parallel bilayer of WSi2N4 in AbBcBbA AbBcBbA stacking, biaxially strained by +4%, stacking written from the bottom layer up, anion sites capitalized by HSE06-D3(BJ) on r2SCAN+rVV10 geometries (remark: not checked against measurements; sensitive to the layer spacing, which this method didn't relax) → stacking energy relative to AbBcBbA BcCaCcB 111.42 meV per unit cell
a bilayer of MoSiGeN4 (N-Si-N-Mo-N-Ge-N from the bottom) in AbBcBbA AbBcBbA stacking, sites lettered from the bottom, anions in capitals by HSE06-D3(BJ) on r2SCAN+rVV10 geometries (remark: not checked against measurements; sensitive to the layer spacing, which this method didn't relax) → stacking energy relative to AbBcBbA BcCaCcB 91.43 meV per unit cell